[PET-OMAD-S (machine-learned potential)] Ag3Cu7 (R-3m, no. 166): Voigt–Reuss–Hill shear modulus = 44.86 GPa, isotropic Young's modulus in the Voigt–Reuss–Hill (VRH) scheme = 121.5 GPa, elastic tensor component C11 = 220.9 GPa, elastic tensor component C12 = 114.3 GPa, elastic tensor component C13 = 89.55 GPa, elastic tensor component C33 = 224.8 GPa
[HSEsol] Ba2ScPd4Sb3 (P-4m2, no. 115), Bi at the Sb position (5-fold site), 16.7% Bi substitution: near-Fermi-level density of states (DOS, window half-width ≈ 0.4 eV) = 0.413 states/eV per atom
[DFT (PBEsol)] Mg9Si5 (P6_3/m, no. 176), Bi at the Si position (site 3 of 3), substitution level 1/10: near-Fermi-level density of states (DOS, window half-width ≈ 0.4 eV) = 0.227 states/eV per atom
[MS1] NaScAg2Cl6 (R3, no. 146), Au at the Ag position (site 2 of 2), substitution level 1/8 (remark: doubtful: it includes the strain energy of another functional's geometry): energy of substitution = 1.3 eV
[GAM] LaCoIrGe2 (I-4m2, no. 119): near-Fermi-level density of states (DOS, window half-width ≈ 0.2 eV) = 0.556 states/eV per atom
[HSEsol] La4Rh3 (I-43d, no. 220), neutral missing Rh atom, calculated in a cell of 28 atoms (remark: doubtful: the average over energy may be far from the value at the Fermi level itself, and can even change the other way): near-Fermi-level density of states (DOS, window half-width ≈ 0.4 eV) = 0.490 states/eV per atom
[DFT-LDA] CaSc2Zr3N6 (P-1, no. 2), Ti at the Zr position (site 2 of 2), substitution level 1/9 (remark: doubtful: it includes the strain energy of another functional's geometry): energy of substitution = 0.6 eV
[PET-OMat-S (machine-learned potential)] KLiPdCl6 (P312, no. 149): atomic volume = 28 Å^3/atom